Computed values

We ran DFT (r2SCAN) on Rb2MnCl5Br (I4mm) (remark: without LO-TO splitting) and found that its highest Γ-point phonon frequency is 342 cm^-1.
When hexagonal YPdP (P63/mmc) (+3% biaxial strain in the (0001) plane, other dimensions held) is calculated with HISS (remark: without LO-TO splitting), the highest Γ-point phonon frequency is 257 cm^-1.
We ran MACE-MPA-0 (machine-learned potential) on orthorhombic CuSbS (Pmn21) and found that its cell volume per atom is 19.7 A^3/atom.
We ran hybrid DFT (HSE06) on tetragonal In2Ga2AlSb5 (I-4m2) and found that its calculated bandgap is 0.73 eV.